{"formula": "Cu(111) (clean surface)", "case": "reaction C8H17S* → C8H17* + S* at a full inhibitor layer of 1-octanethiol (bound by OctSH → C8H17S* + ½ H2; 6.1 per nm²), 1.48 nm² cell", "xc": "transition-state theory on rev-vdW-DF2//r²SCAN+rVV10", "remark": "r2SCAN+rVV10 missed its lab check on layers' densities and losses", "forward activation energy from the Arrhenius equation at 250 °C [eV]": 1.40, "log10[k₊ (s⁻¹)] for the forward reaction at 250 °C": -0.5, "log10(r_fwd / s⁻¹) per site at 250 °C, reverse reaction neglected": -0.5}
{"formula": "amorphous SiO2 with 4.1 OH/nm²", "case": "reaction C8H11O2Si* + H* → C6H6 + C2H6O2Si* at a full inhibitor layer of trimethoxy(phenyl)silane (bound by SiPh(OMe)3 + H* → SiC8H11O2* + CH4O; 2.1 per nm²), 1.45 nm² cell", "xc": "transition-state theory on optB88-vdW//r²SCAN+rVV10", "remark": "r2SCAN+rVV10 missed its lab check on layers' densities and losses; one patch of a glass that a learned potential made; the slab has a lower form", "forward activation energy from the Arrhenius equation at 250 °C [eV]": 1.66, "log10[k₊ (s⁻¹)] for the forward reaction at 250 °C": -3.5, "decadic logarithm of the reverse reaction rate constant, k in s⁻¹, at 250 °C": -12.9, "Arrhenius activation energy for desorption of the gaseous product at 250 °C [eV]": 0.50, "log10 of the desorption rate constant of the gaseous product in s⁻¹ at 250 °C": 10.1}
{"formula": "amorphous Al2O3 with 7.2 OH/nm²", "case": "reaction C2H5O* + H* → EtOH at a full inhibitor layer of ethanol (bound by EtOH + OH* → C2H5O* + H2O; 5.4 per nm²), 1.11 nm² cell", "xc": "transition-state theory on ωB97M-V//r²SCAN+rVV10", "remark": "r2SCAN+rVV10 missed its lab check on layers' densities and losses; one patch of a glass that a learned potential made; the slab has a lower form", "forward activation energy from the Arrhenius equation at 250 °C [eV]": 0.30, "log10[k₊ (s⁻¹)] for the forward reaction at 250 °C": 10.0, "decadic logarithm of the reverse reaction rate constant, k in s⁻¹, at 250 °C": 10.1, "Arrhenius activation energy for desorption of the gaseous product at 250 °C [eV]": 0.77, "log10 of the desorption rate constant of the gaseous product in s⁻¹ at 250 °C": 9.5}
{"formula": "amorphous Ta2O5 with 4.7 OH/nm²", "case": "reaction C5H7O2* + H* → Hacac at a full inhibitor layer of acetylacetone (enol) (bound by Hacac + OH* → C5H7O2* + H2O; 3.1 per nm²), 1.27 nm² cell", "xc": "transition-state theory on ωB97M-V//r²SCAN+rVV10", "remark": "r2SCAN+rVV10 missed its lab check on layers' densities and losses; a higher saddle may lie on the way; one patch of a glass that a learned potential made; other bonds change too; the slab has a lower form", "forward activation energy from the Arrhenius equation at 250 °C [eV]": 1.33, "log10[k₊ (s⁻¹)] for the forward reaction at 250 °C": 0.5, "decadic logarithm of the reverse reaction rate constant, k in s⁻¹, at 250 °C": 12.8}